Calculated properties

## GeTe<sub>2</sub> (germanium ditelluride) (space group P-3m1)
DFT (PBEsol) results
cell volume per atom: 26.7 Å³ per atom

## BaAg<sub>2</sub>SnS<sub>2</sub>Se<sub>2</sub> (space group C2)
DFT (PBEsol) results
lowest ω<sub>opt</sub>(Γ) (< 0 if imaginary): 34.59 cm^-1

## TiTeSe2S2 (space group P-1)
r2SCAN+D3(BJ) results
cell volume per atom: 23.5 Å³ per atom

## HfRuCoGa (space group F-43m)
DFT (PBEsol) results
crystallographic density D<sub>x</sub>: 12.04 g/cm3
average nearest-neighbour interatomic distance: 2.634 Å
lattice constant a: 6.083 Å
⟨d<sub>NN</sub>⟩ (Ga site, 8-fold coordination): 2.634 Å

## ordered AlP<sub>0.4</sub>As<sub>0.6</sub> (space group I-4m2), -1% biaxial strain in the (110) plane
DFT (PBEsol) results
strain energy per atom: 1.597 meV per atom
average in-plane stress (tensile positive): -1.183 GPa

## Ga<sub>4</sub>Al<sub>2</sub>AsP<sub>5</sub> (space group Cm)
r2SCAN meta-GGA results
mean nearest-neighbour (NN) distance of phosphorus for a coordination number of 4: 2.370 Å
mean nearest-neighbour (NN) distance of arsenic for a coordination number of 4: 2.428 Å

## La<sub>4</sub>O<sub>4</sub>TeS (space group Cmmm)
SevenNet-0 (machine-learned potential) results
cell volume per atom: 21.3 Å³ per atom

## NbAgCo3Ni (space group R3m)
DFT (PBEsol) results
net magnetization: 0.38 μB per atom